Computed values

Q: What does PET-OMat-S (machine-learned potential) give for Ga2NP [P3m1, trigonal] (biaxial ε_∥ = -4.5%, (0001) plane)?
A: The energy difference ΔE with respect to the unstrained lattice is 43.51 meV atom⁻¹ and the average in-plane stress (tensile positive) is -10.01 GPa.

Q: What does rev-vdW-DF2 give for GePb4C5 [R3m, rhombohedral]?
A: The average volume per atom is 17 A^3/atom.

Task: estimate the SevenNet-l3i5 (machine-learned potential) result for Na2SiO3 [Cmc2_1, orthorhombic].
Answer: bulk modulus B_0 63 GPa

Q: What does DFT (PBEsol) give for TiCoGe [P-62m, hexagonal]?
A: The unit-cell edge length a is 6.088 Å, the c is 3.719 Å, the density ρ is 7.488 g/cm^3 and the nearest-neighbor distance averaged over all atoms is 2.438 Å.
In experiments on TiCoGe (P-62m), a = 6.222, c = 3.728 Å (Fe2P type).

Task: estimate the DFT (PBE) result for Ba2ZrTiO6 [P4/mmm, tetragonal] (biaxial ε_∥ = -0.75%, (001) plane).
Answer: energy difference ΔE with respect to the unstrained lattice 1.809 meV atom⁻¹ and average in-plane stress (tensile positive) -2.534 GPa

Q: What does PBEsol+D3 give for an ultrathin sheet of CdCl2?
A: The electron effective mass m* is 0.44 m0.

Task: estimate the DFT (PBE) result for TiVP4O14 [P1] (+2% biaxial strain in the (001) plane, other dimensions held).
Answer: maximum spin magnetic moment on a single atom 0.796 μB, energy difference ΔE with respect to the unstrained lattice 4.953 meV atom⁻¹ and average in-plane stress (tensile positive) 2.864 GPa

Task: estimate the DFT-LDA result for CSiO4 [P321, trigonal].
Answer: harmonic average of the effective mass of holes over crystal directions 1.473 m0

Task: estimate the HSE06@PBE result for Cs2PbCdCl6 [P4/mmm, tetragonal] (biaxial ε_∥ = +1%, (001) plane).
Answer: calculated bandgap 2.1 eV

Q: What does DFT (PBE) give for CaCu3Pt4O12 [Im-3, cubic]?
A: The formation enthalpy is -0.8 eV/atom.

Task: estimate the DFT (PBE) result for an ultrathin sheet of BiScSeTe2.
Answer: formation enthalpy -0.8 eV/atom

Q: What does PET-OMat-S (machine-learned potential) give for Ni2ZnSi [Fm-3m, cubic] (using the Ni2ZnGe cell parameters)?
A: The G_Hill is 27.91 GPa, the polycrystalline Young's modulus (Hill) is 77.87 GPa, the elastic stiffness coefficient c11 is 142.3 GPa, the elastic stiffness coefficient c12 is 114.3 GPa, the elastic stiffness coefficient c44 is 44.20 GPa and the Poisson's ratio (Voigt–Reuss–Hill average) is 0.395.

Q: What does SevenNet-l3i5 (machine-learned potential) give for B1 ZrN?
A: The bulk modulus B_0 is 240 GPa.
When it is measured, the bulk modulus is 248 GPa.

Task: estimate the DFT-LDA result for W4SSe7 [P3m1, trigonal] (biaxial ε_∥ = +1.6%, (0001) plane).
Answer: harmonic average of the effective mass of holes over crystal directions 0.943 m0

Q: What does DFT (PBE) give for orthorhombic Ba2LaCu3O7 (biaxial ε_∥ = +1.6%, (001) plane) (remark: doubtful)?
A: The electronic DOS in a window of about ±0.4 eV centered on the Fermi energy is 0.357 states/eV per atom.

Task: estimate the DFT-LDA result for HfSSe [P3m1, trigonal].
Answer: formation enthalpy -1.6 eV/atom